First-principles data

According to SevenNet-0 (machine-learned potential), W2MoSi6 in Immm has a mean atomic volume of 14 Å3/atom. At the PBE+D3(BJ) level, a sheet of claudetite (As2O3) in P21/c (1 layer) shows a mean NN distance of 1.819 angstrom, an out-of-plane distance between the outermost atoms of 3.994 angstrom, a lattice parameter a of 4.552 angstrom and a b-axis length of 6.824 angstrom. According to mBJ, a substitutional germanium impurity at the phosphorus site in Al₄P₃N in P4̄3m (1 in 12) (remark: doubtful) has a net μ_spin per cell of 1 μB. According to r²SCAN, a substitutional bromine impurity at the selenium site in ordered CaSe₀.₅Te₀.₅ in R3m (25% Br) (remark: doubtful) has a lattice parameter a of 4.848 angstrom, a lattice constant c of 23.70 angstrom, a doped-site bond distance d_avg, averaged over the 4 nearest neighbours of 3.093 angstrom and a change in average atomic volume of 1.264 %. According to PBE+rVV10L, Y3FeCu in P63/m (remark: doubtful: it includes the strain energy of another functional's geometry) has an energy relative to the composition-weighted average of Y₃Cu₂ and Y₃Fe₂ in their P63/m forms of 28.3 meV per atom. At the GGA-PBEsol level, a neutral Ir vacancy in fcc Ir in Fm-3m (27-atom cell, from the pure elements) (remark: doubtful: it includes the strain energy of another functional's geometry) shows an E_form of 2.8 eV. As measured, Ir (Fm-3m) has a vacancy formation energy of 1.97 eV. According to HSE06@PBE, a neutral selenium self-interstitial in Bi₂O₂Se in I4/mmm (25-atom cell) has a calculated largest spacing between adjacent energy levels near the Fermi level of 1.203 eV and a calculated occupied-unoccupied gap of 1.203 eV. According to r2SCAN+rVV10, the (10-10) surface of δ′-NbN in P63/mmc (10.3 Å film) has a calculated energy band gap of 0.0 eV. As measured, bulk NbN (phase not stated) has a band gap of 0 eV (a metal, no gap).